DFT results

GW (G0W0 from PBEsol) run on Ba2CdS3 (space group Pnma, #62), selenium-for-sulfur substitution (site 1 of 3), 1 in 24 finished: calculated widest gap in the density of states around EF = 3.042 eV, calculated HOMO-LUMO gap = 3.042 eV
DFT (r2SCAN) run on TiAuAl (space group F-43m), Hg substituting for Al, 1 in 8 (remark: doubtful: the moment doesn't fit the electron count, so bands are partly filled on this k-mesh) finished: calculated widest gap in the density of states around EF = 0.570 eV, calculated HOMO-LUMO gap = 0.000 eV